Computed values

An In atom (bonded to 5 O; to 4 O without the defect; 3.37 Å from the defect) at an O vacancy (charge +2; the missing O was bonded to 2 In and 1 Zn; nearest metals In at 2.2 Å, Zn at 2.5 Å, Ga at 2.9 Å, In at 3.4 Å and Zn at 3.5 Å) in amorphous InGaZnO4 (cooled at 3 K/ps) was studied in r2SCAN (remark: such values missed their lab check, which had only other elements; a learned potential made the glass; the sign means little, as η is near 1), where its quadrupole coupling constant C_Q of ¹¹⁵In equals -304 MHz and its asymmetry parameter η of the electric field gradient tensor equals 0.98.